DFT results

| Formula | Space group | System | Method | Remark | Result |
|---|---|---|---|---|---|
| clean (-111)-oriented slab of monoclinic ZrO2 | - | reaction Zr(OCH3)2* + CH3OH(g) → Zr(OCH3)3* + H* (on O) at a top Zr atom (originally bonded to 6 O), in-plane supercell area: 1.33 nm2 | rev-vdW-DF2//r2SCAN+rVV10 | not checked against measurements; a state may be metastable | ΔE of ligand uptake -0.90 eV |
| reduced-density amorphous InGaZnO4 (ρ = 4.75 g cm⁻³) | - | O atom (bonded to 2 In and 1 Ga at 1.83 to 2.13 Å), defect-free, melt-quenched sample 1 | r2SCAN | such values missed their lab check; a learned potential made the glass | C_Q(¹⁷O) 5.93 MHz; EFG tensor asymmetry 0.07 |
| GaN with SiO2 films on its polar faces | - | N atom (bonded to 4 Ga at 1.94 to 1.95 Å; 5.0 Å from the defect's centre; 4.0 Å into the GaN from the interface at the Ga face (0001) of GaN) at interstitial H (charge -1; 5.2 Å into the GaN from the interface at the Ga face (0001) of GaN) in a stack | PBEsol ΔSCF on HSE06 geometries | atoms' shifts narrowly missed their lab check; one small model of the interface | N 1s BE shift (reference: mean line position inside defect-free GaN) -0.32 eV; N 1s initial-state shift with respect to the average binding energy in the interior of the GaN without the defect -0.34 eV; N 1s core-level shift due to final-state screening, measured from the interior average of the GaN with the defect absent 0.02 eV |
| K + Fe system (two neutral atoms in free space) | - | lowest state found, head-on (180° c.m. scattering), c.m. energies | scalar-relativistic MP2 | not checked against measurements; far from CCSD(T), as second order isn't enough | apsis of the collision at 10 eV 1.417 Å; apsis of the collision at 30 eV 1.165 Å |
| amorphous In-Ga-Zn-O (In:Ga:Zn = 10:1:1) | - | O atom (bonded to 3 In and 1 Ga; 2.97 Å from the defect) at interstitial H (charge -1; as a hydroxyl; nearest metals In at 2.6 Å, In at 2.7 Å, In at 2.7 Å, In at 2.8 Å and In at 2.9 Å) | HSE06 on r2SCAN geometries | such values missed their lab check; a learned potential made the glass; it may ionize in a larger cell; metals trap two of the electrons, and in HSE06 such forms are almost never as stable as charge +1 | C_Q(¹⁷O) -2.49 MHz |
| surface step cyclo[CH(SiI3)CHCHCHCH]* → (Cp)* + SiI3* on the Ru/Si-terminated CsCl-type RuSi(110) surface | - | - | RPBE//rev-vdW-DF2 | - | forward barrier Ea,fwd, referenced to the adsorbed reactant 1.32 eV; transition-state energy relative to the gas-phase reactant 1.37 eV |
| Al2Lu | Fd-3m | Al vacancy | r2SCAN | this method missed its lab check on diffusion in compounds | activation energy for migration 0.85 eV; diffusion activation energy Q, E_f + Em, stoichiometric composition at 300 °C 2.55 eV |
| amorphous Al2O3 film surface with an areal OH density of 7.2/nm² | - | reaction imidazole → N2C3H3* + H* (by N-H scission), 1.11 nm² periodic slab model | r2SCAN+rVV10 | not checked against measurements; one patch of a glass that a learned potential made; the product is barely a minimum; the slab has a lower form | ΔE, separated reactants → adsorbed products 0.17 eV |
| CuAl2 (copper dialuminide) | I4/mcm, tetragonal | Cu-site S (SCu) | PBEsol | not checked against measurements | relative formation energy of S (most stable site = 0) under extreme Cu-rich conditions, at which a native defect forms at no energy cost 1.33 eV; relative formation energy of S (most stable site = 0) under extreme Al-rich conditions, at which a native defect forms at no energy cost 0.14 eV; formation energy above that of the most favorable S site, for chemical potentials at the middle of their allowed range 0.67 eV |
| amorphous SiO2 film surface with an areal OH density of 4.1/nm² | - | reaction O-H* + SiMe2(nBu)(NMe2) → O-SiMe2(nBu)* + HNMe2 (SiMe2(nBu)(NMe2) = butyl(dimethylamino)dimethylsilane), 10 Pa gas pressure, 1.45 nm² cell | transition-state theory on r2SCAN+rVV10 | this method missed its lab check on sticking probabilities; one patch of a glass that a learned potential made; the slab has a lower form; with estimated vibrations | Arrhenius activation energy of the reaction from the adsorbed state at 250 °C 0.65 eV; log10(A / s⁻¹) for the reaction from the adsorbed state at 250 °C 11.9; log10 of the surface reaction rate constant relative to the adsorbed state, k in s⁻¹, T = 250 °C 5.5; log10(k_−1/s⁻¹) for the reverse step at 250 °C 6.5; log10 of the reaction probability per impingement at T = 250 °C -3.1 |
| amorphous In-Ga-Zn-O (In:Ga:Zn = 3:1:2) | - | O atom (bonded to 4 In; 2.90 Å from the defect) at an O vacancy holding one H (charge +1; as H on metal; the missing O was bonded to 3 In and 1 Zn; nearest metals Zn at 2.0 Å, In at 2.2 Å, In at 2.5 Å, In at 2.5 Å and In at 3.6 Å) | HSE06 on r2SCAN geometries | such values missed their lab check; a learned potential made the glass | C_Q(¹⁷O) 3.11 MHz |
| gas-phase reaction Zn(OtBu)2 + NH3 → Zn(NH2)(OtBu) + tBuOH | - | - | transition-state theory on CCSD(T)//PBE0-D3(BJ) | not checked against measurements; the saddle lies below the separated products; the reactants first form a complex; the barrier from the reactants' complex may be much higher | base-10 logarithm of the per-molecule reaction rate in s⁻¹ at 200 °C and p(co-reactant) = 100 Pa 2.4; base-10 logarithm of the per-molecule reaction rate in s⁻¹ at 300 °C and p(co-reactant) = 100 Pa 2.4; base-10 logarithm of the per-molecule reaction rate in s⁻¹ at 400 °C and p(co-reactant) = 100 Pa 2.3 |